Within r²SCAN, Sm2NiRh in P21/m is found to have a mass density of 8.94 g cm⁻³, a decomposition energy ΔEd (compound minus competing phases) of 0 meV/atom and a total DOS at the Fermi energy of 0.60 per eV per atom.
Sb3 Si3 Tb10 in P-62m, no. 189 was studied in r²SCAN+rVV10, where its equilibrium crystal shape (ECS) elongation equals 1, its ECS flatness equals 1.16, its surface area fraction of the dominant form on the equilibrium crystal shape equals 34 %, its Wulff-averaged surface energy equals 1.30 J/m2, its 5 nm particle formation energy equals -0.686 eV/atom and its Wulff shape sphericity Ψ equals 0.96.
Ir3 La2 Sn5 in Ibam, no. 72 was studied in r²SCAN, where its magnetic moment per atom equals 0.0 μB per atom.
O13 Ti10 in C2/m, no. 12 was studied in r²SCAN, where its surface energy γ of the lowest-energy face in its most stable termination equals 1.04 J/m2 and its electron work function for the energetically most favorable surface orientation and termination equals 2.98 eV.
The Zn_i defect in In2 O5 Sn1 in Pnma, no. 62 was studied in a hydrogen-like model (on r²SCAN's band mass) (remark: a hydrogen-like estimate), where its donor ionisation energy (EC − ED) equals 0.01 eV and its deepest defect level measured from the nearest band edge equals 0.04 eV.
The Ta_Sb defect in As1 S6 Sb3 in Pmc21, no. 26 was studied in the study of a defect (r²SCAN+rVV10, against HSE06's band edges), where its ΔEf of the defect at midgap under optimal growth conditions for its formation equals 0.26 eV.
a (13-1)-oriented Ag3 Li1 Mn2 O6 surface in C2/m, no. 12 (on: cation, u: Mn 4) was studied in r²SCAN+U with 4 eV on Mn, where its NH3 adsorption energy at a metal or metalloid cation site equals -1.04 eV.
a (110)-oriented Lu2 N2 Pt1 surface in I4/mmm, no. 139 was studied in r²SCAN, where its γ_surf equals 1.3 J/m2.
a (110)-oriented Rh2 Sb1 Sn1 surface in Pmc21, no. 26 was studied in RPBE (remark: on (110), C next to Rh, O to Rh and Sn), where its RPBE activation energy for CO2 dissociation from the gas phase equals 1.65 eV, its transition-state energy ETS for dissociative adsorption of CO2 with the RPBE functional equals 1.65 eV and its final-state energy EFS for CO2 dissociation (adjacent fragments, RPBE) equals 1.54 eV.
calcium indate in Fd-3m, no. 227 was studied in derived from a search for surface states (r²SCAN), where its surface band gap as a percentage of the bulk gap at the semi-local level equals 87 %.
Within GGA-PBEsol, Hf1 Pt1 Zn1 in Pnma, no. 62 is found to have a B0 of 158 GPa.
TaFe2 in P63/mmc was studied in r²SCAN, where its lowest antisite pair formation energy equals 0.87 eV.
MnTaO4 in I41md was studied in HSE, where its calculated energy gap equals 2.7 eV.
Within r²SCAN, a (100)-oriented Hf3 Si1 surface in P42/n, no. 86 is found to have a γ_surf of 2.1 J/m2.
Ni7 O16 Ru1 in P-3m1, no. 164 was studied in r²SCAN+U+rVV10 (remark: the magnetic order is undecided), where its maximum on-site magnetic moment equals 1.29 μ_B, its saturation magnetization equals 0.10 T, its magnitude of the spin polarisation P at the Fermi energy equals 100 % and its energy gain of the FM state over the most stable alternative spin configuration equals 0.0 meV per magnetic atom.
Within r²SCAN, the (11-20) surface of ZrFe6Ge6 in P6/mmm is found to have a γ_surf of 1.6 J/m2.